Relaxed structures from a DFT study of Fe on Ge's site at the Lomer edge dislocation in Ge (Fd-3m)

They can include metastable forms and reference structures, such as a clean host or a free molecule. Learned potentials proposed many of the starting structures, and made any amorphous part.

The defect in the dipole's cell (FeGe559, charge +2, net moment 4 μB), relaxed in r2SCAN:
560
Lattice="19.962 -20.1924 -2.0262 19.9653 20.1924 1.9898 0 0 16.0607" pbc="T T T"
Ge 27.853 -0.599 -0.054
Ge 20.034 -18.036 -0.019
Ge 18.143 -16.554 -0.024
Ge 22.143 -16.597 -0.026
Ge 20.492 -12.275 -0.023
Ge 24.502 -12.274 -0.026
Ge 16.59 -12.209 -0.017
Ge 12.651 -12.086 -0.011
Ge 26.57 -10.85 -0.026
Ge 14.657 -10.766 -0.017
Ge 18.564 -10.792 -0.021
Ge 22.501 -10.822 -0.025
Ge 8.648 -6.772 -0.006
Ge 12.646 -6.774 -0.013
Ge 16.528 -6.608 -0.017
Ge 20.405 -6.484 -0.022
Ge 24.433 -6.449 -0.025
Ge 28.558 -6.31 -0.027
Ge 32.658 -6.312 -0.029
Ge 10.645 -5.478 -0.012
Ge 6.777 -5.264 -0.008
Ge 14.515 -5.269 -0.014
Ge 18.365 -5.053 -0.019
Ge 22.347 -5.024 -0.019
Ge 26.406 -4.954 -0.024
Ge 34.809 -4.952 -0.03
Ge 30.61 -4.781 -0.03
Ge 9.407 -1.313 -0.013
Ge 11.901 -1.313 -0.01
Ge 5.643 -0.822 -0.003
Ge 15.667 -0.82 -0.014
Ge 1.604 -0.743 0.001
Ge 19.713 -0.73 -0.01
Ge 37.482 -0.687 -0.032
Ge 23.781 -0.637 -0.007
Ge 33.37 -0.55 -0.028
Ge 19.67 -19.444 1.986
Ge 22.334 -15.162 1.983
Ge 18.35 -15.136 1.986
Ge 20.39 -13.703 1.982
Ge 24.424 -13.742 1.981
Ge 16.507 -13.581 1.988
Ge 10.639 -9.43 1.998
Ge 14.667 -9.424 1.991
Ge 18.569 -9.397 1.987
Ge 22.505 -9.368 1.983
Ge 26.572 -9.345 1.982
Ge 30.607 -9.338 1.98
Ge 8.621 -8.103 1.999
Ge 12.654 -8.108 1.993
Ge 16.595 -7.98 1.989
Ge 20.497 -7.914 1.985
Ge 24.506 -7.917 1.983
Ge 28.584 -7.828 1.981
Ge 10.651 -4.176 1.997
Ge 6.877 -3.904 2.001
Ge 14.43 -3.907 1.993
Ge 18.184 -3.635 1.987
Ge 22.175 -3.582 1.984
Ge 26.279 -3.49 1.983
Ge 34.94 -3.49 1.979
Ge 30.608 -3.25 1.98
Ge 8.878 -2.6 1.994
Ge 12.426 -2.605 1.997
Ge 5.193 -2.217 2.003
Ge 16.108 -2.22 1.991
Ge 20.064 -2.15 1.989
Ge 24.091 -2.088 1.986
Ge 37.134 -2.105 1.974
Ge 28.257 -1.976 1.984
Ge 32.964 -1.969 1.978
Ge 8.282 1.969 2
Ge 13.031 1.969 1.995
Ge 4.105 2.11 2.003
Ge 17.223 2.116 1.992
Fe 25.061 2.075 1.988
Ge 21.312 2.205 1.988
Ge 36.029 2.223 1.975
Ge 28.752 2.564 1.982
Ge 32.328 2.616 1.984
Ge 10.652 3.239 1.997
Ge 6.304 3.492 1.998
Ge 15.006 3.494 1.995
Ge 19.147 3.609 1.992
Ge 23.232 3.709 1.988
Ge 26.691 3.836 1.991
Ge 34.341 3.91 1.975
Ge 30.525 4.17 1.982
Ge 8.621 7.824 1.999
Ge 12.669 7.825 1.997
Ge 16.747 7.922 1.995
Ge 20.747 7.932 1.991
Ge 24.647 7.984 1.989
Ge 28.572 8.101 1.986
Ge 10.645 9.333 1.998
Ge 14.679 9.345 1.996
Ge 18.741 9.381 1.994
Ge 22.677 9.408 1.989
Ge 26.569 9.43 1.987
Ge 30.592 9.422 1.98
Ge 24.731 13.588 1.988
Ge 16.82 13.746 1.996
Ge 20.851 13.709 1.994
Ge 22.889 15.142 1.99
Ge 18.908 15.168 1.994
Ge 20.043 -18.037 3.996
Ge 18.156 -16.552 3.991
Ge 22.148 -16.596 3.989
Ge 20.492 -12.275 3.991
Ge 24.502 -12.274 3.989
Ge 16.59 -12.21 3.997
Ge 12.65 -12.089 4.001
Ge 26.57 -10.85 3.989
Ge 14.656 -10.767 3.995
Ge 18.564 -10.793 3.993
Ge 22.501 -10.822 3.989
Ge 8.648 -6.773 4.009
Ge 12.646 -6.775 4.001
Ge 16.528 -6.608 3.997
Ge 20.405 -6.484 3.991
Ge 24.433 -6.449 3.991
Ge 28.559 -6.311 3.989
Ge 32.658 -6.312 3.987
Ge 10.645 -5.478 4.003
Ge 6.777 -5.264 4.007
Ge 14.514 -5.27 4
Ge 18.365 -5.054 3.994
Ge 22.347 -5.023 3.989
Ge 26.406 -4.954 3.989
Ge 34.809 -4.953 3.986
Ge 30.61 -4.781 3.99
Ge 9.407 -1.313 4.002
Ge 11.901 -1.313 4.003
Ge 5.643 -0.821 4.012
Ge 15.665 -0.82 3.997
Ge 1.604 -0.742 4.016
Ge 19.712 -0.73 3.987
Ge 37.481 -0.686 3.983
Ge 23.781 -0.634 3.976
Ge 27.854 -0.598 4.023
Ge 33.37 -0.55 3.986
Ge 7.87 0.553 4.006
Ge 13.435 0.553 4.002
Ge 3.759 0.692 4.009
Ge 17.546 0.696 3.998
Ge 21.602 0.768 3.987
Ge 35.595 0.825 3.981
Ge 25.728 0.852 3.975
Ge 29.348 1.299 3.995
Ge 31.835 1.319 3.991
Ge 10.647 4.773 4.005
Ge 6.437 4.955 4.007
Ge 14.856 4.955 4.002
Ge 18.916 5.039 3.998
Ge 22.861 5.079 3.99
Ge 26.689 5.242 3.993
Ge 34.461 5.269 3.984
Ge 30.583 5.474 3.989
Ge 8.594 6.305 4.006
Ge 12.697 6.305 4.004
Ge 16.824 6.454 4.001
Ge 20.838 6.517 4.007
Ge 24.703 6.623 4.006
Ge 28.572 6.753 3.98
Ge 32.584 6.771 3.981
Ge 14.68 10.848 4.004
Ge 18.743 10.83 4.003
Ge 22.68 10.802 3.998
Ge 26.582 10.771 3.995
Ge 24.652 12.218 3.995
Ge 16.743 12.279 4.004
Ge 20.751 12.282 4
Ge 12.669 12.364 4.005
Ge 19.095 16.602 4.003
Ge 23.086 16.558 4
Ge 21.199 18.043 3.996
Ge 19.673 -19.443 6.001
Ge 22.336 -15.162 5.998
Ge 18.354 -15.135 6.002
Ge 20.393 -13.702 5.997
Ge 24.426 -13.742 5.996
Ge 16.513 -13.58 6.003
Ge 10.637 -9.435 6.01
Ge 14.666 -9.426 6.005
Ge 18.569 -9.397 6.001
Ge 22.504 -9.369 5.997
Ge 26.571 -9.346 5.997
Ge 30.608 -9.339 5.995
Ge 8.623 -8.103 6.015
Ge 12.653 -8.111 6.005
Ge 16.594 -7.981 6.003
Ge 20.496 -7.915 5.998
Ge 24.504 -7.919 5.997
Ge 28.584 -7.83 5.996
Ge 10.652 -4.176 6.011
Ge 6.877 -3.904 6.016
Ge 14.428 -3.908 6.008
Ge 18.183 -3.632 5.998
Ge 22.171 -3.578 5.988
Ge 26.28 -3.494 5.999
Ge 34.942 -3.489 5.994
Ge 30.617 -3.256 6.006
Ge 8.878 -2.601 6.008
Ge 12.426 -2.604 6.011
Ge 5.194 -2.217 6.017
Ge 16.106 -2.219 6.005
Ge 20.063 -2.141 5.997
Ge 24.094 -2.086 5.99
Ge 37.136 -2.104 5.989
Ge 28.27 -1.997 6.021
Ge 32.968 -1.968 5.995
Ge 8.281 1.969 6.015
Ge 13.021 1.968 6.009
Ge 4.109 2.11 6.018
Ge 17.19 2.111 6.005
Ge 21.211 2.16 6.001
Ge 25.149 2.193 5.999
Ge 36.049 2.222 5.99
Ge 28.817 2.603 5.995
Ge 32.366 2.606 5.999
Ge 10.648 3.238 6.013
Ge 6.305 3.492 6.013
Ge 14.99 3.493 6.009
Ge 19.104 3.603 6.005
Ge 23.088 3.647 5.991
Ge 26.808 3.9 6.011
Ge 34.367 3.91 5.991
Ge 30.588 4.177 5.998
Ge 8.621 7.824 6.014
Ge 12.67 7.824 6.012
Ge 16.748 7.92 6.01
Ge 20.747 7.934 6.013
Ge 24.65 7.995 6.01
Ge 28.57 8.093 5.994
Ge 10.645 9.332 6.013
Ge 14.68 9.344 6.011
Ge 18.74 9.382 6.013
Ge 22.676 9.411 6.007
Ge 26.575 9.434 6.003
Ge 30.589 9.417 5.988
Ge 24.732 13.589 6.004
Ge 16.82 13.746 6.012
Ge 20.851 13.71 6.01
Ge 22.889 15.142 6.006
Ge 18.908 15.168 6.009
Ge 20.045 -18.037 8.012
Ge 18.158 -16.552 8.007
Ge 22.149 -16.596 8.004
Ge 20.493 -12.274 8.007
Ge 24.502 -12.274 8.004
Ge 16.592 -12.208 8.013
Ge 12.656 -12.084 8.02
Ge 26.57 -10.851 8.004
Ge 14.66 -10.764 8.013
Ge 18.566 -10.791 8.009
Ge 22.502 -10.822 8.005
Ge 8.65 -6.772 8.024
Ge 12.643 -6.781 8.017
Ge 16.528 -6.609 8.01
Ge 20.404 -6.482 8.002
Ge 24.43 -6.452 8.004
Ge 28.558 -6.313 8.004
Ge 32.66 -6.315 8.005
Ge 10.647 -5.477 8.018
Ge 6.778 -5.264 8.022
Ge 14.512 -5.273 8.015
Ge 18.364 -5.052 8.007
Ge 22.348 -5.021 8.001
Ge 26.402 -4.959 8.006
Ge 34.809 -4.952 8
Ge 30.613 -4.788 8.008
Ge 9.406 -1.314 8.017
Ge 11.899 -1.315 8.019
Ge 5.643 -0.822 8.027
Ge 15.658 -0.823 8.013
Ge 1.606 -0.742 8.031
Ge 19.692 -0.743 8.011
Ge 23.73 -0.691 8.009
Ge 37.485 -0.686 7.998
Ge 27.833 -0.56 8.009
Ge 33.377 -0.55 8.002
Ge 7.87 0.553 8.021
Ge 13.43 0.553 8.016
Ge 3.76 0.692 8.024
Ge 17.535 0.695 8.013
Ge 21.576 0.754 8.01
Ge 25.606 0.823 8.02
Ge 35.602 0.827 7.996
Ge 29.351 1.318 8.004
Ge 31.843 1.319 8.006
Ge 10.647 4.773 8.02
Ge 6.438 4.955 8.022
Ge 14.855 4.955 8.017
Ge 18.916 5.034 8.013
Ge 22.891 5.058 8.006
Ge 26.729 5.272 8.013
Ge 34.468 5.271 8
Ge 30.599 5.481 8.005
Ge 8.595 6.305 8.021
Ge 12.697 6.305 8.019
Ge 16.826 6.453 8.017
Ge 20.853 6.496 8.012
Ge 24.72 6.617 8.012
Ge 28.596 6.774 8.008
Ge 32.595 6.777 8
Ge 14.681 10.847 8.02
Ge 18.743 10.831 8.021
Ge 22.68 10.804 8.014
Ge 26.584 10.773 8.013
Ge 24.653 12.218 8.01
Ge 16.743 12.28 8.02
Ge 20.75 12.283 8.016
Ge 12.669 12.363 8.021
Ge 19.096 16.602 8.018
Ge 23.086 16.559 8.015
Ge 21.199 18.044 8.011
Ge 19.673 -19.443 10.017
Ge 22.336 -15.162 10.014
Ge 18.354 -15.135 10.017
Ge 20.392 -13.702 10.013
Ge 24.426 -13.742 10.011
Ge 16.512 -13.58 10.019
Ge 10.637 -9.435 10.036
Ge 14.667 -9.424 10.024
Ge 18.57 -9.393 10.017
Ge 22.503 -9.369 10.013
Ge 26.571 -9.347 10.012
Ge 30.608 -9.34 10.01
Ge 8.624 -8.103 10.029
Ge 12.653 -8.111 10.028
Ge 16.595 -7.978 10.021
Ge 20.499 -7.908 10.015
Ge 24.503 -7.919 10.013
Ge 28.583 -7.831 10.011
Ge 10.651 -4.177 10.027
Ge 6.876 -3.904 10.031
Ge 14.426 -3.909 10.023
Ge 18.178 -3.638 10.017
Ge 22.159 -3.597 10.014
Ge 26.273 -3.497 10.013
Ge 34.942 -3.489 10.009
Ge 30.608 -3.247 10.01
Ge 8.877 -2.601 10.024
Ge 12.424 -2.605 10.027
Ge 5.193 -2.217 10.033
Ge 16.103 -2.221 10.021
Ge 20.056 -2.15 10.019
Ge 24.076 -2.113 10.016
Ge 37.136 -2.104 10.004
Ge 28.244 -1.973 10.014
Ge 32.968 -1.967 10.008
Ge 8.281 1.969 10.03
Ge 13.019 1.968 10.025
Ge 4.109 2.109 10.034
Ge 17.187 2.11 10.021
Ge 21.204 2.157 10.019
Ge 25.145 2.221 10.019
Ge 36.052 2.223 10.005
Ge 28.822 2.606 10.012
Ge 32.37 2.606 10.014
Ge 10.648 3.238 10.028
Ge 6.306 3.492 10.029
Ge 14.988 3.494 10.025
Ge 19.1 3.603 10.023
Ge 23.077 3.648 10.02
Ge 26.818 3.908 10.017
Ge 34.37 3.911 10.006
Ge 30.594 4.179 10.012
Ge 8.621 7.824 10.029
Ge 12.671 7.823 10.027
Ge 16.749 7.919 10.025
Ge 20.755 7.921 10.021
Ge 24.649 7.988 10.02
Ge 28.584 8.108 10.018
Ge 10.646 9.331 10.028
Ge 14.682 9.342 10.026
Ge 18.746 9.374 10.024
Ge 22.678 9.407 10.02
Ge 26.576 9.429 10.017
Ge 30.598 9.427 10.011
Ge 24.732 13.59 10.018
Ge 16.819 13.748 10.026
Ge 20.852 13.711 10.024
Ge 22.89 15.143 10.02
Ge 18.908 15.169 10.024
Ge 20.043 -18.037 12.027
Ge 18.156 -16.553 12.022
Ge 22.148 -16.596 12.019
Ge 20.491 -12.275 12.023
Ge 24.501 -12.275 12.02
Ge 16.59 -12.209 12.028
Ge 12.649 -12.09 12.038
Ge 26.57 -10.851 12.02
Ge 14.655 -10.767 12.031
Ge 18.564 -10.791 12.024
Ge 22.5 -10.822 12.021
Ge 8.648 -6.773 12.04
Ge 12.646 -6.774 12.034
Ge 16.529 -6.606 12.03
Ge 20.405 -6.482 12.027
Ge 24.431 -6.452 12.021
Ge 28.559 -6.313 12.018
Ge 32.66 -6.316 12.013
Ge 10.645 -5.478 12.034
Ge 6.777 -5.264 12.037
Ge 14.514 -5.269 12.033
Ge 18.365 -5.05 12.029
Ge 22.348 -5.022 12.029
Ge 26.403 -4.959 12.02
Ge 34.809 -4.953 12.015
Ge 30.614 -4.788 12.013
Ge 9.405 -1.314 12.032
Ge 11.899 -1.315 12.035
Ge 5.643 -0.822 12.042
Ge 15.658 -0.823 12.029
Ge 1.606 -0.743 12.046
Ge 19.692 -0.744 12.028
Ge 23.73 -0.693 12.023
Ge 37.485 -0.686 12.013
Ge 27.833 -0.561 12.021
Ge 33.377 -0.55 12.016
Ge 7.87 0.553 12.037
Ge 13.43 0.553 12.032
Ge 3.76 0.692 12.039
Ge 17.534 0.695 12.03
Ge 21.575 0.754 12.028
Ge 25.605 0.822 12.016
Ge 35.601 0.827 12.01
Ge 29.351 1.317 12.02
Ge 31.843 1.319 12.021
Ge 10.647 4.773 12.036
Ge 6.438 4.955 12.037
Ge 14.855 4.955 12.034
Ge 18.916 5.034 12.031
Ge 22.89 5.058 12.035
Ge 26.729 5.271 12.023
Ge 34.468 5.271 12.016
Ge 30.598 5.48 12.021
Ge 8.595 6.305 12.037
Ge 12.697 6.305 12.035
Ge 16.825 6.453 12.033
Ge 20.853 6.497 12.031
Ge 24.72 6.616 12.027
Ge 28.596 6.774 12.024
Ge 32.595 6.777 12.016
Ge 14.682 10.844 12.034
Ge 18.743 10.831 12.029
Ge 22.681 10.804 12.027
Ge 26.584 10.773 12.024
Ge 24.653 12.219 12.024
Ge 16.743 12.28 12.031
Ge 20.751 12.283 12.029
Ge 12.672 12.357 12.035
Ge 19.096 16.602 12.033
Ge 23.086 16.559 12.031
Ge 21.199 18.044 12.026
Ge 19.67 -19.444 14.032
Ge 22.334 -15.162 14.029
Ge 18.349 -15.136 14.033
Ge 20.389 -13.704 14.029
Ge 24.424 -13.742 14.027
Ge 16.507 -13.58 14.034
Ge 10.638 -9.43 14.047
Ge 14.666 -9.424 14.038
Ge 18.569 -9.396 14.033
Ge 22.504 -9.369 14.029
Ge 26.571 -9.346 14.027
Ge 30.607 -9.339 14.025
Ge 8.621 -8.103 14.046
Ge 12.654 -8.108 14.04
Ge 16.595 -7.98 14.036
Ge 20.497 -7.914 14.033
Ge 24.505 -7.919 14.03
Ge 28.584 -7.83 14.026
Ge 10.652 -4.176 14.043
Ge 6.877 -3.904 14.047
Ge 14.43 -3.905 14.04
Ge 18.184 -3.631 14.037
Ge 22.171 -3.58 14.041
Ge 26.28 -3.495 14.026
Ge 34.942 -3.49 14.024
Ge 30.618 -3.257 14.016
Ge 8.878 -2.6 14.04
Ge 12.425 -2.604 14.043
Ge 5.193 -2.217 14.048
Ge 16.107 -2.217 14.038
Ge 20.063 -2.141 14.041
Ge 24.093 -2.089 14.042
Ge 37.136 -2.104 14.019
Ge 28.27 -1.996 14.009
Ge 32.969 -1.968 14.021
Ge 8.28 1.969 14.046
Ge 13.021 1.968 14.041
Ge 4.109 2.109 14.049
Ge 17.191 2.111 14.038
Ge 21.211 2.16 14.037
Ge 25.149 2.191 14.037
Ge 36.049 2.221 14.021
Ge 28.816 2.601 14.029
Ge 32.366 2.606 14.029
Ge 10.648 3.237 14.044
Ge 6.305 3.492 14.044
Ge 14.99 3.493 14.042
Ge 19.104 3.604 14.041
Ge 26.807 3.898 14.025
Ge 34.367 3.91 14.022
Ge 30.587 4.175 14.026
Ge 8.62 7.824 14.045
Ge 12.67 7.824 14.042
Ge 16.748 7.92 14.04
Ge 20.746 7.935 14.029
Ge 24.65 7.995 14.028
Ge 28.568 8.091 14.04
Ge 10.645 9.332 14.044
Ge 14.68 9.342 14.042
Ge 18.739 9.382 14.035
Ge 22.676 9.41 14.033
Ge 26.576 9.434 14.031
Ge 30.589 9.416 14.034
Ge 24.732 13.589 14.034
Ge 16.821 13.746 14.041
Ge 20.851 13.71 14.04
Ge 22.889 15.142 14.035
Ge 18.908 15.168 14.039
Ge 23.087 3.647 14.05
Ge 13.436 0.553 16.048
Ge 17.547 0.696 16.046
Ge 35.596 0.825 16.025
Ge 29.348 1.297 16.029
Ge 31.835 1.319 16.036
Ge 14.855 4.956 16.049
Ge 18.914 5.039 16.047
Ge 22.857 5.081 16.049
Ge 26.687 5.238 16.045
Ge 34.46 5.269 16.032
Ge 30.581 5.472 16.037
Ge 16.823 6.455 16.048
Ge 20.835 6.518 16.036
Ge 24.703 6.622 16.032
Ge 32.583 6.771 16.035
Ge 14.68 10.848 16.049
Ge 18.743 10.83 16.047
Ge 22.679 10.802 16.043
Ge 26.582 10.771 16.042
Ge 24.651 12.218 16.039
Ge 16.743 12.279 16.048
Ge 20.75 12.283 16.045
Ge 12.669 12.363 16.049
Ge 19.096 16.601 16.049
Ge 23.086 16.558 16.046
Ge 21.199 18.043 16.041
Ge 7.87 0.553 16.052
Ge 3.759 0.692 16.055
Ge 21.604 0.767 16.052
Ge 25.725 0.849 16.062
Ge 10.646 4.774 16.051
Ge 6.437 4.955 16.053
Ge 8.594 6.305 16.052
Ge 12.696 6.305 16.05
Ge 28.57 6.751 16.052
